First-principles data

Within ωB97M-V/SMD//B3LYP-D4 with 12 explicit outer waters plus a DLPNO-CCSD(T) correction found without them, the aqueous-phase displacement of H2O from the [HfCl2(H2O)5]²⁺ ion by Cl⁻ to form [HfCl3(H2O)4]⁺ (remark: the same calculation in ωB97M-V/SMD missed its lab check; the method's mean absolute error on like measurements is 2.3 log units) is found to have a log K for binding at 25 °C of -1.4.
Within r2SCAN on r2SCAN+rVV10 geometries, intact adsorbed acetylacetone (enol) on aminated m-HfO2(001) with 3.8 bridging NH2/nm² and 3.8 bridging OH/nm² (surface concentration Γ = 0.95 nm⁻²) (remark: the surface is metastable, as it has a lower form; at best metastable, as a reacted form is lower) is found to have an adsorbate-induced VL shift vs. the surface before adsorption of -0.95 eV.
The V_Al–Be_Al pair in wurtzite AlN (minimum-energy configuration at every charge state) was studied in HSE (remark: the spin is unsure; the pair may not be bound; not checked against measurements), where its ε(-1/-2) − E_VBM at ΔV/V = -1.5% (hydrostatic) equals 2.302 eV, its ε(-1/-2) − E_VBM at ΔV/V = +1.5% (hydrostatic) equals 2.256 eV, its ε(-1/-2) − E_VBM at -2% biaxial (001) strain equals 2.489 eV, its ε(-1/-2) − E_VBM at +2% biaxial (001) strain equals 2.030 eV, its ε(-1/-2) − E_VBM for the lowest-energy orientation under [100] uniaxial stress at -1% strain equals 2.327 eV and its ε(-1/-2) − E_VBM for the lowest-energy orientation under [100] uniaxial stress at +1% strain equals 2.235 eV.
Substitutional O on the Sb site at the Ga-core 30° Shockley partial in GaSb (No. 216) (Burgers vector 1/6⟨112⟩, line along ⟨110⟩, glide plane (111), core structure: glide set, with its core atoms paired along the line, one defect per 17.3 Å of line) was studied in r²SCAN (remark: this method missed its lab check in Si; includes the potential of a charged line, which depends on the cell), where its binding energy to the dislocation (positive = attractive) at a Fermi level 0.09 eV above the VBM equals 1.03 eV and its binding energy to the dislocation (positive = attractive) at a Fermi level 0.36 eV above the VBM equals 0.65 eV.
The F_C–C_Si pair in 4H-SiC (4H polytype, charge +2, Cs symmetry, local vibrational mode: the 2nd highest of 3, mostly of atoms other than the defect's C and F, in a phonon gap) was studied in r²SCAN (remark: its lab check passed, but had no case like this), where its harmonic frequency ω equals 690 cm⁻¹.
Within r²SCAN, an O atom (bonded to 3 In; 2.65 Å from the defect) at an O vacancy holding one H (charge +1; as H on metal; the missing O was bonded to 3 In; nearest metals In at 1.9 Å, In at 2.0 Å, In at 2.1 Å, Zn at 3.5 Å and In at 3.5 Å) in amorphous oxide of In and Zn in the atomic ratio 5:1 (remark: such values missed their lab check; a learned potential made the glass) is found to have a ¹⁷O quadrupole coupling C_Q (eQV_zz/h) of 6.11 MHz and an EFG asymmetry parameter η of 0.40.
Within HSE06+D3(BJ)//r2SCAN+rVV10, the Al_n cluster (n = 4) on silylated α-cristobalite SiO2(101) (OSiMe3 coverage 2.4 nm⁻², OH coverage 2.4 nm⁻²) (not reacted with the substrate) (remark: the same calculation in r2SCAN+rVV10 missed its lab check; may include a change of the surface itself; an atom lies within the surface; rests on an intact structure that is metastable against reacting with the surface; the flat form isn't level) is found to have an E(heaped or upright) − E(flat-lying) of -0.74 eV.
Within rev-vdW-DF2, N2* on hfac-precovered Rh(111) (1.3 hfac/nm²) (1.57 nm² cell, hfac: hexafluoroacetylacetonate) is found to have a d_min(N–Rh), adsorbate N to surface Rh of 1.94 Å and a d_N–N of the adsorbed species of 1.11 Å.
Within r2SCAN+rVV10, rutile-type TiO2 with 4 substitutional V and 1 vacancy, both on the Ti sublattice, per 16 formula units (stress-free C2 structure, lowest-energy arrangement identified) (remark: not checked against measurements) is found to have an effective coordination number (ECoN) of Ti of 5.9, a max. Ti displacement from ideal site of 0.17 Å and a max. O displacement from ideal site of 0.19 Å.
Within HSE, the nitrogen vacancy with an added hydrogen atom near the interface of Al2SiO5 deposited on GaN(0001) (distance from interface 2 0.8 Å, within GaN, (000-1) N-face in contact with Al2SiO5) (remark: one site in one model; its depth differs with its charge; not checked against measurements) is found to have a binding energy of H relative to a free H atom (positive if bound), charge state -1 before and after binding of 2.63 eV and a binding energy of H relative to a free H atom (positive if bound), charge state -2 before and after binding of 2.66 eV.
Within r2SCAN+rVV10, a shorted metal-ferroelectric-metal structure of Pca2_1 HfO2(001) with W(110) as top and bottom electrodes (8 cation planes thick, bcc W strained to fit the film, abrupt single-domain model, polarization counted from cubic fluorite, with 1/2 O added for each outermost cation at its top interface, polarized away from the top interface, planes counted from the interface that the polarization points away from) (remark: not checked against measurements) is found to have a local cation–anion polar displacement normal to the interface at cation plane 7 of 0.31 Å.
the reaction Ru(CH2CHCHCH2)(PhEt)* → Ru(CH2CHCHCH2)* + PhEt* on Ru(10-15) precovered with 5.9 CO per nm² (1.69 nm² cell, PhEt: ethylbenzene) was studied in optB88-vdW//rev-vdW-DF2 (remark: the same calculation in rev-vdW-DF2 missed its lab check on clean surfaces' barriers; any barrier to entering the layer is left out; the saddle is mainly another motion than the bond's breaking; the top lies below the separated reactants or products), where its transition-state level on the energy profile, with the gas-phase reactant as zero equals -4.10 eV.
2H-stacked MoSe2 (P63/mmc) in which bromine substitutes for 1% of the selenium atoms (impurity density 3.2×10²⁰ cm⁻³) (non-SOC calculation, bulk layered phase, ordered array of charge-neutral dopants, undoped lattice constants from r2SCAN+rVV10) was studied in LAK on r2SCAN+rVV10 geometries (remark: not checked against measurements; its carriers are neither clearly free nor bound), where its total spin moment per impurity equals 0.88 Bohr magnetons, its atom-resolved magnetic moment M(Br) equals 0.02 Bohr magnetons and its moment carried by the atoms neighbouring bromine equals 0.85 Bohr magnetons.
Within rev-vdW-DF2//r2SCAN+rVV10, the etch reaction 1/2 Y2O3(s) + 3 HCl(g) + 2 PMe3(g) → YCl3(PMe3)2(g) + 1.5 H2O(g) of crystalline Y2O3 (Ia-3) (remark: only r2SCAN+rVV10 has a lab check's verdict) is found to have a ΔE_overall per atom removed of -1.26 eV.
Within r2SCAN+rVV10, the reaction O-H* + (O)2Zr(NMe2)2* → (O)3Zr(NMe2)* + HNMe2 (later ligand exchange; following O-H* + Zr(NMe2)4 → O-Zr(NMe2)3* + HNMe2 and then O-H* + O-Zr(NMe2)3* → (O)2Zr(NMe2)2* + HNMe2; the grafted Zr is bonded to two O and one OH of the surface) on hydroxylated α-Al2O3(0001) surface bearing 15.3 bridging OH per nm² (1.37 nm² supercell) (remark: not checked against measurements) is found to have an E(separated products) − E(initial state) of 0.11 eV, an E_adsorbed products − E_reactants, before desorption of -0.91 eV and an E_des of the gas-phase product of 1.02 eV.
The etch step *NH + HI(g) → I (on 1 Ga) + *NH-H (HI splitting its H-I bond) on slab of GaN(10-10) with one OH adsorbed at each top-layer Ga site and one H at each top-layer N site (0.99 nm² surface cell) was studied in r2SCAN+rVV10, where its outward surface dipole change per cell from before to after the step, with any gas-phase product removed equals -0.21 e Å.